Calculated properties

Crystal	Space group	Theory	Formation energy [eV/atom]
TaSi2C2Sn	P3m1	r²SCAN	0.2